{"formula": "P63/mmc Sc2O2S(0001) on Fm-3m NaBr(100)", "xc": "r2SCAN+rVV10", "work of interfacial separation [J/m^2]": 0.265, "shortest film–substrate distance [Å]": 2.72, "dipole potential step across the interface [eV]": 0.0524}
{"formula": "amorphous SiO2/HfO2 with an oxide layer of 75% Ta and 25% Te", "xc": "DFT-r2SCAN", "remark": "a learned potential made the glass", "V_th shift [V]": -0.516, "added thickness [Å]": 3.37, "excess energy per cation over the crystalline oxide [eV]": 0.033}